DFT results

La₄CoSnSb (space group Cmcm, #63) / DFT-r2SCAN / La-5d N(E_F) per eV per La atom: 0.55 / La-4f N(E_F) per eV per La atom: 0.076 / Co-3d N(E_F) per eV per Co atom: 0.24 / Sn-5s N(E_F) per eV per Sn atom: 0.006 / Sn-5p N(E_F) per eV per Sn atom: 0.14 / Sb-5s N(E_F) per eV per Sb atom: 0.005
La₁₁In₆Si₄ (space group I4/mmm, #139) / DFT-r2SCAN / saturation magnetisation μ_0M_s: 0.022 T / spin polarisation P(E_F): -23 %
C₅H₆LiN₃O₃ (space group P2₁/c, #14) / r2SCAN+rVV10 / b-axis electron effective mass: 4.1 m_e / conduction-band effective mass along a: 27 m_e
MgGa₃ (space group Pmm2, #25) / DFT-r2SCAN / bare Drude plasma energy: 9.86 eV / minimum Drude plasma frequency over polarization directions: 8.76 eV / energy of the lowest plasmon mode: 13.43 eV / plasmonic figure of merit −ε′/ε″ at 633 nm: 2.0 / solar absorptance of an opaque sample: 11 % / visible light transmittance of a 10 nm film: 10 %
VNi₂P₂ (space group P-3m1, #164) / DFT-r2SCAN / average partial charge on vanadium by Bader partitioning: 1.27 e / average partial charge on nickel by Bader partitioning: 0.12 e / average partial charge on phosphorus by Bader partitioning: -0.76 e
C₁₆H₁₄N₂NiO₅ (space group P-1, #2) / r2SCAN+rVV10 / electric field gradient V_zz at Ni: 3.89 ×10²¹ V/m² / nickel electric field gradient (EFG) asymmetry parameter: 0.71 / Ni NQCC (absolute value): 15.2 MHz / highest pure quadrupole resonance frequency of nickel: 8.24 MHz
RbCaCoCl5 (space group C2/c) / r2SCAN+U+rVV10 shifted to the HSE06 gap / n (λ = 589 nm, E at 11° to a): 1.64 / refractive index along the b axis at 589 nm: 1.66 / RI at 589 nm (12° from the c axis): 1.67
Sc₅MgAu₆ (space group Immm, #71) / DFT-r2SCAN / K_0: 107 GPa
Y₃Au₄Zn₇ (space group C2/m, #12) / DFT-r2SCAN / volume-normalised absorption cross-section of a small spherical particle in water over 400–700 nm: 20 μm²/μm³ / volume-normalised absorption cross-section of a small spherical particle in water over 700–1350 nm: 4.1 μm²/μm³
InTaO₄ (space group Cmmm, #65) / DFT-r2SCAN / Ta NQCC (absolute value): 2375 MHz / highest pure quadrupole resonance frequency of tantalum: 474 MHz
Li₃ScF₆ (space group P-3c1, #165) / r2SCAN with spin–orbit coupling / r2SCAN-calculated gap including spin-orbit effects: 7.55 eV
PbCd(BO₃)₂ (space group R-3, #148) / DFT-r2SCAN / electric field gradient V_zz at Pb: -3.14 ×10²¹ V/m² / lead electric field gradient (EFG) asymmetry parameter: 0.00 / electric field gradient V_zz at Cd: -4.11 ×10²¹ V/m² / cadmium electric field gradient (EFG) asymmetry parameter: 0.00 / electric field gradient V_zz at B: 2.69 ×10²¹ V/m² / boron electric field gradient (EFG) asymmetry parameter: 0.00
Y2Cu3Al (space group P63/mmc) / DFT-r2SCAN / electric field gradient V_zz at Y: 0.34 ×10²¹ V/m² / yttrium electric field gradient (EFG) asymmetry parameter: 0.00 / electric field gradient V_zz at Cu: -0.87 ×10²¹ V/m² / copper electric field gradient (EFG) asymmetry parameter: 0.43 / Cu NQCC (absolute value): 4.63 MHz / highest pure quadrupole resonance frequency of copper: 2.38 MHz
UOS (space group P213) / DFT-r2SCAN / calculated energy gap: 0.45 eV
C₁₄H₁₉N₃ (space group P2₁, #4) / r2SCAN+rVV10 shifted to the HSE06 gap / n (λ = 589 nm, E at 33° to a): 1.65 / refractive index along the b axis at 589 nm: 1.75 / RI at 589 nm (38° from the c axis): 1.75
KEuO₂ (space group P6₃/mmc, #194) / DFT-r2SCAN / electric field gradient V_zz at K: -3.56 ×10²¹ V/m² / potassium electric field gradient (EFG) asymmetry parameter: 0.00 / K NQCC (absolute value): 5.20 MHz / highest pure quadrupole resonance frequency of potassium: 2.60 MHz / electric field gradient V_zz at O: 1.50 ×10²¹ V/m² / oxygen electric field gradient (EFG) asymmetry parameter: 0.00